Crystal & Space group & Case & Functional & Calculated E$_{g}$ [eV] \\
\hline
Pd$_{3}$SSe$_{4}$Zr & P3m1 & - & DFT-HSE06 & 0.00 \\
HfNi$_{3}$Si$_{4}$ & Pm & -4.5% (010) biaxial strain, out-of-plane dimension fixed & DFT-HSE06 & 0.00 \\
AsMgP & Pna2$_{1}$ & - & mBEEF & 1.77 \\
Ga3PAsSb & P3m1 & - & B3LYP & 0.62 \\
CsFeH$_{6}$RbZn & P3m1 & - & LMBJ & 3.25 \\
AlBa$_{2}$PSi & P2$_{1}$/m & - & PBE0 & 1.36 \\
B11 AuTi & - & +1.6% strain along the [001] axis, no transverse cell relaxation & DFT-HSE06 & 0.00 \\
Ba$_{4}$Bi$_{2}$CdN$_{2}$Sr & Cmmm & - & DFT-HSE06 & 0.37 \\
BaCd$_{2}$Rb$_{2}$S$_{4}$ & C2/m & lattice fixed to that of Cs$_{2}$BaCd$_{2}$S$_{4}$ & v2-sregTM & 1.79 \\
B$_{2}$CrGaO$_{6}$ & R$\bar{3}$ & moments aligned in the same direction & DSH & 7.38 \\
Mo$_{2}$Ru$_{3}$W$_{3}$ & Pm & under 20 GPa & DFT-PBEsol & 0.00 \\
Co$_{5}$Ni$_{5}$Pd$_{2}$ & C2/m & -3% (010) biaxial strain, out-of-plane dimension fixed & DFT-r2SCAN & 0.00 \\